vitreous TiSi2O6, one NO molecule, at one cell's bottleneck, in a ring of 3 Ti, 4 Si and 7 O atoms, centred 1.97 Å from the nearest atom of the undisturbed glass, closest contact N to O 2.40 Å
functional: r²SCAN+rVV10
remark: a learned potential made the glass; the search can miss sites where the gas takes an electron or reacts
length of the hop over the barrier: 5.0 Å
largest net move of an atom of the glass in the hop over the barrier: 0.1 Å
barrier of that single hop from its shallower side (at coarser settings): 0.65 eV
barrier of that single hop from its deeper side (at coarser settings): 0.88 eV

hydroxylated monoclinic HfO2(-111), with 2.3 terminal OH and 2.3 bridging OH per nm², reaction OH* + HCOOH → O2CH* + H2O (surface group's replacement), 1.31 nm² cell
functional: rev-vdW-DF2//r²SCAN+rVV10
remark: not checked against measurements
reaction energy (from the separated reactants to the separated products): -0.64 eV
reaction energy (from the separated reactants to the separated products, at the best site found): -0.95 eV
reaction energy (from the separated reactants to the adsorbed products, before desorption): -1.59 eV
desorption energy of the gaseous product: 0.95 eV

Cu migration along the Σ5 (210)[001] symmetric tilt grain boundary in fcc Ir
functional: DFT (r2SCAN)
remark: this method missed its lab check
migration barrier of the pair of substitutional Cu and a vacancy on Ir sites (along [001]): 1.51 eV
migration barrier of the pair of substitutional Cu and a vacancy on Ir sites (along [1-20]): 1.83 eV
migration barrier of the Cu interstitial or interstitialcy (along [001]): 1.67 eV
migration barrier of the Cu interstitial or interstitialcy (along [1-20]): 2.29 eV

SiH2CH3 adsorbed on silicon-terminated PtSi(011) (lattice axes b < a < c) with a precoverage of 17.7 Pt per nm², supercell area of 1.58 nm²
functional: RPBE//rev-vdW-DF2
remark: the same calculation in rev-vdW-DF2 missed its lab check on clean surfaces; an adsorbed state may be short-lived
formation energy (against CH4(g), SiH4(g) and H2(g)): -0.02 eV
change in adsorption energy from the clean surface (positive if weaker): 0.21 eV